Simulation summary

DFT-PBEsol run on orthorhombic ordered Mg0.875Zn0.125S (Cmmm, no. 65), Ag-for-Mg substitution (Ag_Mg) (site 1 of 4), 1 in 21 finished: net spin magnetisation per cell = 0.999 Bohr magnetons, maximum local spin moment = 0.211 Bohr magnetons
DFT-PBE run on HfZr3Nb4N8 (P-6m2) (remark: doubtful: it includes the strain energy of another functional's geometry) finished: formation energy from the elements = -1.4 eV/atom
DFT-r2SCAN run on monoclinic CaF4Zn (C2/c, no. 15), neutral Zn vacancy defect (Vac_Zn), 24-atom cell finished: mean outward displacement of first-shell atoms from the defect site = 0.447 Å, largest atomic shift in the host crystal = 0.833 Å
DFT-PBEsol run on spinel MgS4Y2 finished: bulk modulus B = 66 GPa